First-principles data

We ran ωB97M-V/SMD//B3LYP-D4 on the aqueous cleavage of the Si-O bond of Si(CH=CH2)(CH3)2-OSiH3 (a cluster model of a silylated oxide or low-k film) by water (helped by H3PO4) (microsolvated by 3 extra waters, 1 mol/L etchant, associative route) (remark: this method missed its lab check) and found that its Gibbs energy barrier at 25 °C (largest rise from the reactants or any minimum reached first) is 102.3 kJ/mol, its log10 of the Eyring rate per bond in s⁻¹ (25 °C, 1 mol/L of etchant) is -5.1 and its log10 of the second-order Eyring rate constant per bond in L mol⁻¹ s⁻¹ (25 °C, dilute limit) is -5.1.
When water attack on cluster-modeled SiO2 (Si(OH)2F-OSi(OH)3) with Si-O bond rupture in aqueous solution (associative path, 1 extra explicit water, pure water) is calculated with ωB97M-V/C-PCM//B3LYP-D4 (remark: this method missed its lab check), the Gibbs energy barrier at 25 °C (largest rise from the reactants or any minimum reached first) is 79.5 kJ/mol and the log10 of the Eyring rate per bond in s⁻¹ (25 °C, in pure water) is -1.1.